First-principles data

| formula | space group | theory | formation energy per atom [eV/atom] |
|---|---|---|---|
| V6BC3 | Amm2 | PET-OMat-S (machine-learned potential) | -0.49 |